DFT results

Calculations on MnRh2Pd2In (Pm) with AM05 (remark: doubtful: it includes the strain energy of another functional's geometry) yield an enthalpy of formation of -0.2 eV atom⁻¹.
Calculations on the (110) facet of zinc-blende MgO (16.3 Å thick film) with DFT (r2SCAN) yield a mean nearest-neighbour (NN) spacing of 1.946 Å, a film thickness (nucleus to nucleus) of 14.41 Å and a closest atom–atom distance of 1.868 Å.